Compound; Symmetry; Case; Method; Remark; Result; experimental value
orthorhombic BeHgZnS₃; Imm2, no. 44; point defect Sb_S (next to 2 Be), substituted fraction x = 1/15; r2SCAN+D3(BJ)-ATM; -; "net spin moment of the cell 1 μB; largest spin moment on one atom 0.165 μB"; -
MgGa5; R32; -; DFT-r2SCAN; -; density of states within about 0.4 eV of the Fermi level 0.357 states/eV per atom; -
WAl12; Im-3; Sr substituting for W, 1 in 4; r2SCAN+SOC; -; density of states within about 0.4 eV of the Fermi level 0.352 states/eV per atom; -
monoclinic TiHf₅NbC₇; Cm, no. 8; point defect Nb_Hf⁰ (site 5 of 5), vs. pure elements, 42 atoms/cell; DFT-PBEsol; -; formation energy 0.4 eV; -
(110)-oriented monoclinic CrTi₂Te₄ surface; C2/m, no. 12; film thickness 10.8 Å; PBEsol+DMFT; -; "largest lasting moment of a d shell in the paramagnet 4.098 μB; largest instantaneous moment of a d shell 4.214 μB"; -
HfLi3AuHg; P3m1; -; vdW-DF-cx; doubtful: it includes the strain energy of another functional's geometry; energy of mixing from HfAu4Hg and HfLi4Hg in the C2/m structure -242.5 meV/atom; -
rhombohedral TaWS₂Se₂; R3m, no. 160; -; r2SCAN+D3(BJ); -; "lattice constant a 3.310 Å; lattice constant c 37.70 Å"; -
wurtzite zinc(II) selenide; -; point defect Si_Zn, substituted fraction x = 1/18; DFT (LDA); doubtful; calculated widest gap near the Fermi level 0.509 eV; undoped ZnSe (wurtzite, P63mc): band gap 2.8 eV (300 K, direct)